## Rh(111)/Ti-ended PbTiO3(100) (tetragonal perovskite structure) interface
r2SCAN+rVV10 results
remark: this method failed a lab check: a work of adhesion's change between two substrates
ideal work of separation: 1.70 J/m^2
work of adhesion (lesser of the work of separation and twice the metal surface energy): 1.70 J/m^2
angle of contact: 111 °